Simulation summary

compound, symmetry, method, compression modulus [GPa]
tetragonal Ni₃Cu₄, I4/mmm, EAM (force field), 155